First-principles data

Compound; Space group; Case; Method; Remark; Result
rhombohedral CuMnF6; R-3; on the lattice of MnAgF6; r2SCAN+rVV10; -; "density of states within about 0.2 eV of the Fermi level 0.457 states/eV per atom; spin polarisation near the Fermi level -100 %; largest spin moment on one atom 2.570 μB"
orthorhombic V4CN3; Pmm2; on the lattice of Ta4CN3; PBEsol+SOC; -; density of states within about 0.2 eV of the Fermi level 0.802 states/eV per atom
Cu3Au-type Ir3Hf; -; +2.25% shear strain between [001] and [110]; DFT-HSE06; -; "density of states within about 0.2 eV of the Fermi level 0.483 states/eV per atom; mean Fermi velocity 6.144 10⁵ m/s; energy relative to the unstrained cell 5.692 meV/atom; shear stress 5.313 GPa"
rhombohedral NiPtIrSi3; R3m; on the lattice of CoPtNiSi3; DFT-r2SCAN; -; density of states within about 0.2 eV of the Fermi level 0.411 states/eV per atom
tetragonal Cu4RbS3; P4/mmm; -; optB88-vdW; doubtful: the average over energy may be far from the value at the Fermi level itself, and can even change the other way; density of states within about 0.2 eV of the Fermi level 0.551 states/eV per atom
tetragonal InRhZr4; P4/mmm; -; DFT-HSE06; -; density of states within about 0.2 eV of the Fermi level 0.512 states/eV per atom
orthorhombic AlZnTa2; Amm2; +1% biaxial strain in the (001) plane; DFT-r2SCAN; -; "density of states within about 0.2 eV of the Fermi level 0.431 states/eV per atom; mean Fermi velocity 4.218 10⁵ m/s; energy relative to the unstrained cell 3.411 meV/atom; mean in-plane stress, positive in tension 3.309 GPa"
hexagonal CuPdLa2Ge2; P-6m2; +0.8% uniaxial strain along [1-100]; r2SCAN+SOC; -; "density of states within about 0.2 eV of the Fermi level 0.512 states/eV per atom; energy relative to the unstrained cell 0.521 meV/atom; uniaxial stress, positive in tension 0.886 GPa"
orthorhombic Zr2InScC4; Cmmm; on the lattice of ScInZr2N4; DFT-PBEsol; -; density of states within about 0.2 eV of the Fermi level 0.516 states/eV per atom
monoclinic Ti3S5Se; Cm; -; DFT (LDA); -; density of states within about 0.2 eV of the Fermi level 0.207 states/eV per atom
triclinic LiS8; P-1; -; HSE06+D3(BJ); -; density of states within about 0.2 eV of the Fermi level 0.228 states/eV per atom
tetragonal CoMgGe; P4/nmm; -; DFT-r2SCAN; -; density of states within about 0.2 eV of the Fermi level 0.481 states/eV per atom
trigonal AlTaSi; P3212; -; rSCAN; -; density of states within about 0.2 eV of the Fermi level 0.408 states/eV per atom
HfMoC; Fmmm; -; DFT-PBEsol; -; "density of states within about 0.2 eV of the Fermi level 0.527 states/eV per atom; shear modulus (Hill average) 103.6 GPa; Young's modulus (Hill average) 272.9 GPa; Drude plasma energy (mean over directions) 4.400 eV; resistivity times mean free path, ρλ (mean over directions) 11.38 10⁻¹⁶ Ω m²; Poisson's ratio (Hill average) 0.317"
ScPd2Sb; I4/mmm; -; rev-vdW-DF2; -; "density of states within about 0.2 eV of the Fermi level 0.225 states/eV per atom; mean Fermi velocity 3.475 10⁵ m/s"
trigonal La2BaSe3; P-3m1; +1.2% shear strain between [11-20] and [0001]; revTPSS; -; density of states within about 0.2 eV of the Fermi level 0.458 states/eV per atom
cubic ZnPt4La; F-43m; -; r2SCAN+D3(BJ); -; density of states within about 0.2 eV of the Fermi level 0.332 states/eV per atom
tetragonal V2SiSb3; P-4m2; on the lattice of Ti2SiSb3; DFT-r2SCAN; -; "density of states within about 0.2 eV of the Fermi level 0.519 states/eV per atom; Drude plasma energy (mean over directions) 2.416 eV; Drude plasma energy (in the basal plane) 2.630 eV; Drude plasma energy (along c) 1.917 eV; resistivity times mean free path, ρλ (mean over directions) 26.68 10⁻¹⁶ Ω m²; resistivity times mean free path, ρλ (in the basal plane) 22.05 10⁻¹⁶ Ω m²"
Si4C3Ge; P-43m; +3% biaxial strain in the (001) plane, other dimensions held; MS-PBEl; doubtful: the k-mesh, or the interpolation on it, may be too coarse; density of states within about 0.2 eV of the Fermi level 0.115 states/eV per atom
rhombohedral ZrTe2; R-3m; +2.4% uniaxial strain along [11-20], other dimensions held; vdW-DF3-opt2; -; "density of states within about 0.2 eV of the Fermi level 0.296 states/eV per atom; mean Fermi velocity 4.840 10⁵ m/s; energy relative to the unstrained cell 3.359 meV/atom; uniaxial stress, positive in tension 1.464 GPa"
tetragonal Co2YSiSb; I4mm; -; DFT-PBEsol; -; "density of states within about 0.2 eV of the Fermi level 0.713 states/eV per atom; spin polarisation near the Fermi level 34.40 %; largest spin moment on one atom 0.437 μB"
SrRhSi6; P4/mmm; on the lattice of SrRhAl6; vdW-DF-cx; doubtful: a control may not isolate what it is meant to, or may not be quite as described; density of states within about 0.2 eV of the Fermi level 0.324 states/eV per atom
tetragonal ZnRuTi2; P4/mmm; +2% uniaxial strain along [001], other dimensions held; DFT-HSE06; -; "density of states within about 0.2 eV of the Fermi level 0.260 states/eV per atom; mean Fermi velocity 3.361 10⁵ m/s; energy relative to the unstrained cell 3.842 meV/atom; uniaxial stress, positive in tension 4.033 GPa"
cubic GaZnZr; F-43m; on the lattice of ZrCuGa; rMS-RPBEl; -; "density of states within about 0.2 eV of the Fermi level 0.488 states/eV per atom; mean Fermi velocity 5.249 10⁵ m/s"